Within r2SCAN+rVV10, the reaction Te-O + NH3 → Te-NH2 + H-O of one molecule with one Te-O bond in amorphous TeO2 (at one 1.95 Å bond picked for a low transition state, with the attacked Te bonded to 4 O, and the leaving O to 2 Te at an angle of 134° to the bond) (remark: a learned potential made the glass; leaves out any barrier to the bond's final parting) is found to have a zero-point correction to the transition-state energy (relative to the free gas and the empty glass) of -0.01 eV.
The reaction O-H* + SiH2(NHtBu)2 → O-SiH2(NHtBu)* + tBuNH2 (first ligand exchange) on monoclinic HfO2(-111) hydroxylated to 2.3 terminal OH/nm² and 2.3 bridging OH/nm² (1.31 nm² surface cell) was studied in r2SCAN+rVV10 (remark: the saddle may be that of another motion), where its zero-point correction to the transition-state energy (relative to the separated reactants) equals 0.08 eV.
The reaction Si-N + H2 → Si-H + H-N of one molecule with one Si-N bond in glassy Si4O5N2 (one representative bond, length 1.71 Å, reacting Si center with 1 O and 3 N neighbors, departing N with 3 Si at 113° and 119° relative to the bond) was studied in r2SCAN+rVV10 (remark: a learned potential made the glass; the attacked bond doesn't fully break), where its zero-point correction to the transition-state energy (relative to the free gas and the empty glass) equals 0.13 eV and its zero-point correction to the reaction energy (from the free gas and the empty glass) equals 0.29 eV.
Within r2SCAN+rVV10, the reaction Si-O + NH3 → Si-NH2 + H-O of one molecule with one Si-O bond in boron-doped amorphous silica (4 B per 15 Si, Si30B8O72 supercell) (attack on Si bonded to 4 O, cleaving one typical 1.61 Å bond to O that bridges 2 Si at 153°) (remark: the glass is a bond-switching model) is found to have a zero-point correction to the transition-state energy (relative to the free gas and the empty glass) of -0.02 eV and a zero-point correction to the reaction energy (from the free gas and the empty glass) of 0.08 eV.
The reaction C3H8(g) → CH(CH3)2* + H* (dissociative adsorption; CH(CH3)2 goes to the In adatom and H to the In rest atom) at an adatom and the nearest rest atom (bare In and bare In) on clean (2×2)-reconstructed InN(0001) with indium adatoms (surface cell area 1.30 nm²) was studied in r2SCAN+rVV10, where its zero-point correction to the transition-state energy (relative to the separated reactants) equals -0.18 eV and its zero-point correction to the reaction energy (from the separated reactants to the product) equals -0.11 eV.
The etch step (*N)3SiF + Cl(g) → (*N)2SiClF + *N• (Cl• breaking the Si-N back bond, from the Si side) on amorphous Si3N4 with 4.3 F and 4.3 NH per nm² (at a site with one Si that starts bonded to F at 1.58, N at 1.73, N at 1.77 and N at 1.80 Å, whose 1.80 Å bond breaks, 1.16 nm² cell) was studied in r2SCAN+rVV10 (remark: one patch of a glass that a learned potential made; one site of one small amorphous model; the surface is metastable, as it has a lower form; without the halogen atom's spin-orbit coupling), where its zero-point correction to the transition-state energy (relative to the separated reactants) equals -0.03 eV and its zero-point correction to the adsorption energy before reaction equals 0.01 eV.
The reaction O-W(NtBu)2(NMe2)* + H → O-W(NtBu)2* + HNMe2 (ligand's removal by a hydrogen atom; following O-H* + W(NtBu)2(NMe2)2 → O-W(NtBu)2(NMe2)* + HNMe2; the grafted W is bonded to one O of the surface) on α-cristobalite SiO2(101) surface with 4.9 single silanol groups/nm² (1.63 nm² surface cell) was studied in r2SCAN+rVV10, where its zero-point correction to the transition-state energy (relative to the separated reactants) equals 0.14 eV and its zero-point correction to the reaction energy (from the separated reactants to the separated products) equals 0.26 eV.
Within r2SCAN+rVV10, the etch step (*Ge)2(*GeCl)SiCl + Cl(g) → (*Ge)2SiCl2 + *GeCl• (Cl• breaking the Si-Ge dimer bond, from the Si side) on Si0.5Ge0.5(100)-(2×1), with one Cl on each dimer atom (one Si at the site coordinated before the step to Cl at 2.04 Å and Ge at 2.38, 2.39 and 2.46 Å, 1.22 nm² simulation cell) (remark: its electronic state is in doubt; one random arrangement of the alloy; without the halogen atom's spin-orbit coupling) is found to have a zero-point correction to the transition-state energy (relative to the separated reactants) of 0.01 eV.